First-principles data

DFT (PBE) predicts that Mg₃ZnSeS₃ [Cm, No. 8] has a ΔE_mix vs. Cm Mg₃ZnSe₄ and Cm Mg₃ZnS₄ of -6.978 meV per atom.
PET-OMAD-S (machine-learned potential) predicts that Mg₃ZnSe₂S₂ [Cm, No. 8] has a ΔE_mix vs. Cm Mg₃ZnSe₄ and Cm Mg₃ZnS₄ of 8.433 meV per atom.